Calculations on Rb<sub>2</sub>NiAs<sub>2</sub> [Cmcm, no. 63] with DFT-PBE yield a lattice constant a of 6.941 Å, a lattice constant b of 14.43 Å and a lattice constant c of 5.973 Å.

Calculations on Hf<sub>2</sub>ZrS<sub>5</sub>Se [P3m1, no. 156] ((0001) in-plane biaxial strain of -1.5%) with r2SCAN+D3(BJ) yield a lattice constant a of 3.602 Å, a lattice constant c of 17.85 Å, a density of 5.693 g/cm³, a mean distance to the nearest neighbour of 2.546 Å, a shortest distance from S to its first shell of neighbours of 2.517 Å and a longest distance from S to its first shell of neighbours of 2.548 Å.

With DFT-PBEsol, we obtain for Zr<sub>2</sub>CdP<sub>2</sub> [P4mm, no. 99] (P = 10 GPa) a lattice constant a of 4.285 Å, a lattice constant c of 5.816 Å, a density of 5.548 g/cm³, a mean distance to the nearest neighbour of 2.482 Å and a mean distance from the Zr site to its 4 nearest neighbours of 2.564 Å.

With DFT-PBE, we obtain for CrMoN<sub>2</sub> [Cc, no. 9] (remark: doubtful) a lattice constant a of 5.597 Å, a lattice constant b of 9.778 Å, a lattice constant c of 5.404 Å, a density of 7.904 g/cm³, a mean distance to the nearest neighbour of 2.042 Å and a β of the conventional cell of 90.05 °.

With rVV10, we obtain for GeBiSb<sub>3</sub>S<sub>7</sub> [P3m1, no. 156] (P = 0.5 GPa) a lattice constant a of 3.973 Å, a lattice constant c of 21.51 Å, a density of 4.921 g/cm³, a mean distance to the nearest neighbour of 2.746 Å, a shortest distance from Sb to its first shell of neighbours of 2.701 Å and a longest distance from Sb to its first shell of neighbours of 2.950 Å.

With DFT-PBE, we obtain for Cd<sub>4</sub>HgZnS<sub>6</sub> [Cm, no. 8] (P = 4 GPa) a lattice constant a of 17.76 Å, a lattice constant b of 4.042 Å, a lattice constant c of 8.121 Å, a density of 5.317 g/cm³ and a mean distance to the nearest neighbour of 2.448 Å.

Calculations on GaAlNP [Pmm2, no. 25] with DFT-PBE yield a lattice constant a of 3.510 Å, a lattice constant b of 3.576 Å, a lattice constant c of 4.951 Å, a density of 3.786 g/cm³ and a mean distance to the nearest neighbour of 2.085 Å.

With DFT-PBE, we obtain for Mn<sub>2</sub>Co<sub>2</sub>SiGe [Pmc2<sub>1</sub>, no. 26] a lattice constant a of 3.708 Å, a lattice constant b of 6.975 Å and a lattice constant c of 5.788 Å.

Calculations on LiCuIn<sub>2</sub>Se<sub>4</sub> [I-4, no. 82] ((001) in-plane biaxial strain of -2.4%) with DFT-PBE yield a lattice constant a of 5.786 Å, a lattice constant c of 12.23 Å, a density of 4.996 g/cm³, a mean distance to the nearest neighbour of 2.495 Å, a shortest distance from Se to its first shell of neighbours of 2.432 Å and a longest distance from Se to its first shell of neighbours of 2.637 Å.

With DFT-PBE, we obtain for Pb<sub>2</sub>TiNbO<sub>6</sub> [P4/mmm, no. 123] a lattice constant a of 5.688 Å, a lattice constant c of 4.043 Å, a density of 8.265 g/cm³, a mean distance to the nearest neighbour of 2.178 Å, a shortest distance from Pb to its first shell of neighbours of 2.844 Å and a longest distance from Pb to its first shell of neighbours of 2.852 Å.

With PBE+D3(BJ), we obtain for Mo<sub>2</sub>SSe<sub>3</sub> [P3m1, no. 156] ((0001) in-plane biaxial strain of -0.75%) a lattice constant a of 3.221 Å, a lattice constant c of 12.60 Å, a density of 6.763 g/cm³, a mean distance to the nearest neighbour of 2.481 Å, a shortest distance from Mo to its first shell of neighbours of 2.406 Å and a longest distance from Mo to its first shell of neighbours of 2.526 Å.

Experimentally, LiNbO3 (R3c) has a = 5.148, c = 13.867 Å (stoichiometric composition) and a density of 4.635 g/cm³ (single crystal, near-stoichiometric composition). With DFT-PBE, we obtain for ferroelectric lithium niobate [R3c, no. 161] a lattice constant a of 5.189 Å, a lattice constant c of 14.01 Å, a density of 4.507 g/cm³, a mean distance to the nearest neighbour of 1.925 Å, a shortest distance from O to its first shell of neighbours of 1.886 Å and a longest distance from O to its first shell of neighbours of 2.266 Å.